Calculated properties

compound; symmetry; case; functional; z_max − z_min of the non-H nuclei in the slab [angstrom]; minimum interatomic distance excluding H atoms [angstrom]
tin germanide (Sn3Ge4); C2/m; (001) surface, 12.8 Å film, hydrogen-capped; r2SCAN meta-GGA; 11.30; 2.464
SiSn; P6_3mc; (11-20) surface, 6.3 Å film, hydrogen-capped; r2SCAN meta-GGA; 4.182; 2.586
hexagonal diamond Si; -; (10-11) surface, 13.2 Å film, hydrogen-capped; HSE06 hybrid DFT; 12.33; 2.318
Sn2GeSi; Pm; (010) surface, 14.8 Å film, hydrogen-capped; r2SCAN meta-GGA; 13.14; 2.410
SiGe; Cm; (010) surface, 5.9 Å film, hydrogen-capped; r2SCAN meta-GGA; 3.912; 2.341
Ge3Si2C; I-4m2; (100) surface, 3.7 Å film, hydrogen-capped; r2SCAN meta-GGA; 2.729; 1.974
GeSi5; P2/c; (010) surface, 10.9 Å film, hydrogen-capped; HSE06 hybrid DFT; 9.606; 2.342
tin germanide (SnGe3); I-42d; (110) surface, 8.3 Å film, hydrogen-capped; r2SCAN meta-GGA; 6.356; 2.431